At the PBEsol level, monolayer α-In₂Se₃-type AlGaSe₃ whose planes run Se, Al, Se, Ga, Se from the bottom (the polar form is the one with its fourfold metal below, in a form that is polar, but stacked as AbBaC, on its own relaxed lattice) (remark: not checked against measurements) shows a relative energy (polar phase set to zero) of -2.92 meV per 5-atom cell.